DFT results

* H at the Σ5 (210)[001] symmetric tilt grain boundary of Al (fcc), GB solute coverage = 1.12 atoms nm⁻²: r²SCAN (remark: this method missed its lab check) E_seg at the most stable site (reference: most stable site in bulk Al, negative = bound) -0.36 eV